Crystal & Space group & Case & measured & Method & Remark & Result \\
\hline
CaSi3 & I4/mmm & Al substituting for Si (site 2 of 2), 1 in 48 & - & PET-OMat-S (machine-learned potential) & - & substitution energy -0.10 eV \\
N₆S₂TeZr₆ & P-31m & - & - & r²SCAN & - & average volume per atom 15.4 Å3/atom \\
Ag₅Au₇(010) slab & C2/m & 13.0 Å film & - & PET-OMAD-S (machine-learned potential) & - & surface energy γ 1.26 J/m² \\
α-cristobalite O₂Si & P4₁2₁2 & gold-for-silicon substitution (Au(Si)), 6.25% Au & undoped O2Si (quartz, P3121): band gap = 9.0 eV (approximate) & RS-DDH & - & theoretical max. energy gap near EF 3.591 eV; theoretical E_LUMO − E_HOMO 3.363 eV; net spin magnetisation per cell 1 μB; largest local spin magnetic moment μ_spin 0.349 μB \\
Sb2SeTe2 & Pnma & Bi substituting for Se, 1 in 8 & - & PBEsol & - & average nearest-neighbor distance at the 2-coordinate dopant site 2.980 angstrom; relative change in mean atomic volume -1.786 % \\
CrFe₂Rh & I4/mmm & - & - & r2SCAN-L & doubtful & total magnetic moment per atom 0.69 μB/atom \\
NbRb₃Se₃Te & R3m & neutral vacant niobium site (Va(Nb)), 32-atom cell & - & PBEsol & - & theoretical E_LUMO − E_HOMO 0.293 eV \\
Au3Cu & - & (0001) film, about 12 Å thick ({0001} on the underlying hexagonal axes) & - & PBEsol & - & workfunction 5.27 eV \\
Cs₄Rb₄SeTe₃ & I4mm & - & - & SevenNet-0 (machine-learned potential) & - & average volume per atom 54.3 Å3/atom \\
NiY₂Zn₇ & P-4m2 & - & - & r²SCAN & - & lattice parameter along the a axis 4.077 angstrom; lattice constant c 10.36 angstrom \\
AsIn₇Sb₆ & I-4m2 & neutral antimony self-interstitial (Sbᵢ), 28-atom cell, from the pure elements & - & SG4 & doubtful: it includes the strain energy of another functional's geometry & energy of formation 1.66 eV \\
Br₂I₄PtRb₂ & I4/mmm & chlorine-for-bromine substitution (Cl(Br)), 1 in 8 & - & MN15 & - & theoretical max. energy gap near EF 2.595 eV; theoretical E_LUMO − E_HOMO 2.595 eV \\